Ag2HgPbS2Te2 (C2) (-2% uniaxial strain along [010]) was studied in DFT (r2SCAN), where its density of electronic states g(E) within roughly 0.2 eV on either side of the Fermi level equals 0.157 states/eV per atom, its E(ε) − E(0) equals 0.673 meV per atom and its stress along the uniaxial loading direction (positive for tension) equals -0.345 GPa. ZnAg2SiSeTe3 (Cm, no. 8) was studied in DFT (PBEsol), where its average nearest-neighbor distance at the 4-coordinate Zn site equals 2.632 angstrom. Within DFT (PBEsol), Mg2CaBN3 (I4/mmm, no. 139) is found to have a calculated VBM–CBM gap of 0.49 eV. Within DFT (r2SCAN), Pb2HfBaO6 (P4mm, no. 99) (remark: doubtful) is found to have a directionally averaged hole effective mass (harmonic mean) of 0.683 mₑ.